Crystal; Space group; System; Method; Remark; Result
calcium scandium selenide CaScSe2; P4/mmm; (110)-oriented surface, 8.4-Å-thick slab; r2SCAN; -; N(E) within ~0.2 eV of EF 0.345 states/eV per atom
titanium vanadium carbide Ti3VC3; Cmcm; -; MS0; doubtful: it includes the strain energy of another functional's geometry; E_form -0.7 eV/atom
Ba4ScNb3O12; Im-3m; neutral B interstitial, 40-atom cell; HSE06; -; N(E) within ~0.4 eV of EF 0.166 states/eV per atom
double perovskite La2MgGeO6; -; Ni at the Ge position, 1 out of 4; HSE06; -; theoretical E_LUMO − E_HOMO 3.509 eV
gallium sulfide Ga2S3; Cmc21; free-standing 2D crystal, 2-layer-thick film; rVV10; -; mh* (harmonic average over directions) 1.616 m_e
TaZr3C2N2 (11-20); R-3m; 4.8-Å-thick slab; HSE06; doubtful: it includes the strain energy of another functional's geometry; surface energy γ 3.4 J/m2
TiCu2Al intermetallic; P2/m; neutral antisite Al on the Cu sublattice (next to 4 Al, 6 Cu and 2 Ti), supercell of 36 atoms; r2SCAN+rVV10; -; N(E) within ~0.4 eV of EF 0.758 states/eV per atom
Pd6Pt2AsP; Cm; -; PET-MAD-S 1.6 (machine-learned potential); -; E_form -0.3 eV/atom
Hf6NS; P-31c; neutral N vacancy, supercell of 32 atoms; r2SCAN; -; "average outward movement of the atoms coordinating the defect site 0.011 Å; maximum change in position of a host atom 0.039 Å"
In4SbSe3 (100); I4/mmm; 8.8-Å-thick slab; r2SCAN+D3(BJ); -; surface energy γ 0.5 J/m2
CsGeO6I; P312; neutral H interstitial, 27-atom simulation cell, with respect to the elemental phases; LDA; doubtful: it includes the strain energy of another functional's geometry; ΔEf -0.4 eV
SnTeS4; Pmn21; free-standing 2D crystal, 1 layer thick; TPSS; -; electron affinity (EA) 5.1 eV